LAK on r2SCAN geometries predicts that an O atom (bonded to 2 In and 1 Zn at 1.90 to 2.19 Å) in amorphous InGaZnO4 (defect-free, quenched sample 2) (remark: such values missed their lab check; a learned potential made the glass) has a ¹⁷O quadrupole coupling constant (C_Q) of 3.60 MHz.